Simulation summary

We ran ωB97M-V/SMD//B3LYP-D4 on aqueous HF2⁻ scission of the corner Si-C bond of SiH-CH2 in the Si4(CH2)6 cage cluster (other corners H-terminated), modelling SiC (reactants plus 3 explicit H2O, etchant conc. 1 M, direct non-adduct route) (remark: this method missed its lab check) and found that its overall free-energy barrier ΔG‡ (25 °C, largest climb from the reactants or any earlier minimum) is 161.2 kJ mol⁻¹, its log10(k_Eyring/s⁻¹) per bond at 25 °C with 1 mol/L etchant is -15.4 and its common logarithm of the per-bond second-order rate constant k_2 in L mol⁻¹ s⁻¹ (Eyring theory, 25 °C, infinite dilution) is -15.4.
We ran ωB97M-V/C-PCM//B3LYP-D4 on the aqueous cleavage of the Si-O bond of SiF-O at a corner of the prism Si6O9, on the edge between its two triangles, whose other corners bear H (a cluster model of SiO2) by HF2⁻ (associative pathway, 3 additional explicit waters, etchant concentration 1 mol/L) (remark: this method missed its lab check) and found that its overall free-energy barrier ΔG‡ (25 °C, largest climb from the reactants or any earlier minimum) is 41.4 kJ mol⁻¹ and its log10(k_Eyring/s⁻¹) per bond at 25 °C with 1 mol/L etchant is 5.5.
When the aqueous cleavage of the Si-N bond of Si(SiH3)2(NH2)-NHSiH3 (a cluster model of silicon-rich nitride) by HF with H3O⁺ (associative reaction path, 1 M etchant as a preformed complex, 3 added explicit waters) is calculated with PBE0-D3(BJ)/SMD//B3LYP-D4 (remark: this method missed its lab check; probably overstates the barrier, as another protonated group would leave first; rough, as its top isn't a saddle; ωB97M-V's Si-N barriers are far below those from measured etch rates), the overall free-energy barrier ΔG‡ (25 °C, largest climb from the reactants or any earlier minimum) is 23.4 kJ mol⁻¹ and the log10 of the Eyring rate constant per bond (s⁻¹) at 25 °C and 1 M preassociated etchant is 8.7.
When H3O⁺-mediated In–P bond hydrolysis in In(OH)2(H2O)–PH2 (InP cluster model) in aqueous solution (3 more waters included explicitly, 1 mol dm⁻³ etchant, proceeds by hydrolysis) is calculated with LC-ωPBE-D3(BJ)/SMD//B3LYP-D4 (remark: this method missed its lab check; the metal has fewer neighbors than in many solids, so may react far more easily than its film; the metal may hold too few waters; ωB97M-V's barriers on metals are below measured ones), the overall free-energy barrier ΔG‡ (25 °C, largest climb from the reactants or any earlier minimum) is 69.1 kJ mol⁻¹ and the log10(k_Eyring/s⁻¹) per bond at 25 °C with 1 mol/L etchant is 0.7.